Relaxed structures from a DFT study of C on Si's site next to a vacancy of Ge in SiGe (F-43m)

They can include metastable forms and reference structures, such as a clean host or a free molecule. Learned potentials proposed many of the starting structures, and made any amorphous part.

A periodic cell (CGe107Si107, charge -1, net moment 1 μB), relaxed in HSE06:
215
Lattice="-0.0001 0 -16.6403 16.6402 0 0.0001 0 -16.6402 0" pbc="T T T"
Ge 11.122 -16.625 -16.626
Ge 2.513 -14.071 -16.623
Ge 13.885 -13.848 -16.634
Ge 11.089 -11.091 -16.637
Ge 8.313 -8.318 -16.638
Ge 0.009 -5.543 -16.636
Ge 11.153 -5.486 -16.626
Ge 14.072 -2.587 -16.569
Si 0.643 -15.636 -15.637
Si 6.911 -15.261 -15.262
Si 4.029 -12.605 -15.31
Si 9.695 -12.481 -15.255
Si 1.375 -9.715 -15.265
Si 6.897 -9.736 -15.271
Si 12.46 -9.684 -15.253
Si 4.152 -6.926 -15.263
Si 9.717 -6.898 -15.263
Si 15.254 -6.927 -15.254
Si 1.372 -4.078 -15.328
Si 6.915 -4.143 -15.265
Si 12.587 -4.064 -15.261
Si 4.038 -1.364 -15.34
Si 9.717 -1.376 -15.256
Si 12.503 -15.235 -15.236
Si 15.2 -12.436 -15.234
Si 15.561 -1.083 -15.207
Ge 2.513 -16.622 -14.072
Ge 16.532 -13.972 -13.973
Ge 5.483 -13.895 -13.896
Ge 11.088 -13.863 -13.863
Ge 2.744 -11.142 -13.901
Ge 8.293 -11.104 -13.872
Ge -0.001 -8.318 -13.874
Ge 5.528 -8.333 -13.88
Ge 11.072 -8.304 -13.865
Ge 2.763 -5.493 -13.922
Ge 8.305 -5.533 -13.876
Ge 13.871 -5.536 -13.866
Ge 5.47 -2.751 -13.933
Ge 11.111 -2.764 -13.874
Ge 16.632 -2.753 -13.858
Ge 8.309 0.001 -13.877
Ge 13.885 -16.633 -13.849
Ge 13.836 -11.053 -13.847
Si 4.029 -15.309 -12.606
Si 1.342 -12.574 -12.575
Si 9.695 -15.254 -12.482
Si 6.89 -12.504 -12.504
Si 12.464 -12.468 -12.469
Si 4.135 -9.739 -12.51
Si 9.686 -9.709 -12.486
Si 15.247 -9.692 -12.473
Si 1.386 -6.906 -12.515
Si 6.925 -6.942 -12.496
Si 12.474 -6.923 -12.482
Si 4.151 -4.151 -12.496
Si 9.71 -4.153 -12.495
Si 15.256 -4.157 -12.484
Si 1.396 -1.399 -12.482
Si 6.891 -1.389 -12.523
Si 12.484 -1.381 -12.479
Si 15.2 -15.233 -12.436
Ge 5.48 0 -11.161
Ge 11.089 -16.636 -11.092
Ge 2.744 -13.9 -11.143
Ge 8.293 -13.872 -11.105
Ge 13.836 -13.847 -11.054
Ge 5.527 -11.106 -11.107
Ge 11.075 -11.087 -11.087
Ge 16.627 -11.145 -11.146
Ge 2.762 -8.329 -11.128
Ge 8.309 -8.32 -11.096
Ge 13.863 -8.304 -11.084
Ge 0.003 -5.541 -11.099
Ge 5.54 -5.548 -11.113
Ge 11.09 -5.536 -11.091
Ge 2.779 -2.771 -11.088
Ge 8.307 -2.764 -11.119
Ge 13.869 -2.77 -11.094
Ge 16.631 -0.005 -11.106
Si 1.375 -15.264 -9.715
Si 6.897 -15.27 -9.737
Si 12.46 -15.253 -9.685
Si 4.135 -12.509 -9.74
Si 9.686 -12.486 -9.709
Si 15.247 -12.472 -9.692
Si 1.377 -9.743 -9.743
Si 6.921 -9.717 -9.718
Si 12.475 -9.702 -9.702
Si 4.155 -6.948 -9.731
Si 9.706 -6.933 -9.71
Si 15.258 -6.921 -9.7
Si 1.39 -4.159 -9.708
Si 6.939 -4.164 -9.725
Si 12.485 -4.152 -9.7
Si 4.166 -1.389 -9.709
Si 9.703 -1.387 -9.705
Si 15.253 -1.383 -9.705
Ge 8.313 -16.638 -8.318
Ge -0.001 -13.873 -8.319
Ge 5.528 -13.879 -8.334
Ge 11.072 -13.865 -8.305
Ge 2.762 -11.127 -8.329
Ge 8.309 -11.096 -8.32
Ge 13.863 -11.083 -8.305
Ge 0.002 -8.337 -8.337
Ge 5.541 -8.329 -8.329
Ge 11.094 -8.313 -8.313
Ge 2.778 -5.559 -8.336
Ge 8.326 -5.543 -8.322
Ge 13.875 -5.529 -8.304
Ge 0.004 -2.77 -8.319
Ge 5.566 -2.774 -8.329
Ge 11.113 -2.76 -8.3
Ge 2.772 -0.003 -8.325
Ge 13.867 0.001 -8.311
Si 4.18 -4.176 -6.959
Si 4.153 -15.262 -6.927
Si 9.717 -15.262 -6.899
Si 15.254 -15.253 -6.927
Si 1.386 -12.514 -6.907
Si 6.925 -12.495 -6.942
Si 12.474 -12.482 -6.924
Si 4.155 -9.73 -6.949
Si 9.706 -9.709 -6.934
Si 15.258 -9.699 -6.922
Si 1.395 -6.944 -6.944
Si 6.939 -6.941 -6.942
Si 12.488 -6.925 -6.925
Si 9.722 -4.157 -6.929
Si 15.265 -4.141 -6.91
Si 1.393 -1.389 -6.932
Si 6.941 -1.393 -6.921
Si 12.518 -1.382 -6.887
Ge 2.778 -8.335 -5.559
Ge 5.564 -5.551 -5.552
Ge 2.796 -2.795 -5.575
Ge 0.009 -16.635 -5.544
Ge 11.153 -16.625 -5.486
Ge 2.763 -13.922 -5.493
Ge 8.305 -13.875 -5.534
Ge 13.871 -13.865 -5.537
Ge 0.003 -11.098 -5.542
Ge 5.54 -11.113 -5.549
Ge 11.09 -11.09 -5.537
Ge 8.326 -8.321 -5.543
Ge 13.875 -8.303 -5.53
Ge 0.012 -5.546 -5.547
Ge 11.116 -5.53 -5.531
Ge 8.352 -2.764 -5.534
Ge 13.935 -2.74 -5.468
Ge 5.539 -0.008 -5.54
Si 4.151 -12.496 -4.152
Si 9.71 -12.494 -4.154
Si 15.256 -12.484 -4.158
Si 1.39 -9.708 -4.16
Si 6.939 -9.724 -4.165
Si 12.485 -9.7 -4.152
Si 4.18 -6.958 -4.177
Si 9.722 -6.928 -4.157
Si 1.428 -4.169 -4.17
Si 6.961 -4.164 -4.165
Si 4.155 -1.419 -4.165
Si 1.373 -15.327 -4.078
Si 6.915 -15.264 -4.143
Si 12.587 -15.26 -4.064
Si 15.265 -6.909 -4.142
Si 12.51 -4.137 -4.137
Si 9.741 -1.376 -4.131
Si 15.365 -1.354 -4.051
Ge 5.47 -13.932 -2.752
Ge 11.111 -13.874 -2.764
Ge 16.632 -13.857 -2.753
Ge 2.779 -11.087 -2.771
Ge 8.307 -11.119 -2.764
Ge 13.869 -11.093 -2.771
Ge 0.004 -8.318 -2.771
Ge 5.566 -8.329 -2.774
Ge 11.113 -8.299 -2.76
Ge 2.796 -5.574 -2.796
Ge 8.352 -5.533 -2.764
Ge 5.562 -2.788 -2.789
Ge 8.323 0 -2.762
Ge 13.935 -5.467 -2.741
Ge 0.253 -2.67 -2.671
Ge 11.158 -2.733 -2.734
Ge 2.661 -0.234 -2.669
Ge 14.072 -16.568 -2.587
C 1.706 -1.703 -1.703
Si 4.038 -15.34 -1.365
Si 9.717 -15.256 -1.376
Si 1.396 -12.481 -1.399
Si 6.891 -12.522 -1.389
Si 12.484 -12.479 -1.381
Si 4.166 -9.709 -1.389
Si 9.703 -9.704 -1.387
Si 15.253 -9.704 -1.384
Si 1.394 -6.931 -1.39
Si 6.942 -6.921 -1.394
Si 12.518 -6.887 -1.382
Si 4.156 -4.165 -1.42
Si 9.741 -4.13 -1.377
Si 15.365 -4.05 -1.355
Si 6.922 -1.385 -1.386
Si 12.576 -1.34 -1.34
Si 15.561 -15.206 -1.083
Ge 2.661 -2.668 -0.235
Ge 8.309 -13.876 0
Ge 5.48 -11.161 0
Ge 16.631 -11.105 -0.005
Ge 2.772 -8.324 -0.004
Ge 13.867 -8.31 0.001
Ge 5.539 -5.539 -0.009
Ge 8.323 -2.761 -0.001
Ge 5.517 -0.004 -0.005
